DFT results

rev-vdW-DF2//r2SCAN+rVV10 gives the etch step (*Si)2(*SiH)SiH + HCl(g) → (*Si)2SiHCl + *SiH2 (HCl breaking the Si-Si dimer bond; doped with As; As in place of a subsurface Si, two bonds from the site) on Si(100)-(2×1), with one H on each dimer atom (1.18 nm² cell) (remark: not checked against measurements; a state is metallic, and so sensitive to the k-mesh) an adsorption energy before reaction (negative if bound) of -0.15 eV.

RPBE//r2SCAN+rVV10 gives the etch step (*CH2)(*O)2SiF + CH3F(g) → (*O)2SiF2 + *CH2(CH3) (CH3F breaking the Si-C back bond; CH2 in place of one of the site's O neighbours) on hydroxylated α-cristobalite SiO2(101) with 4.9 single silanols per nm² (A = 1.63 nm² per surface cell) (remark: not checked against measurements) an adsorption energy before reaction (negative if bound) of -0.04 eV.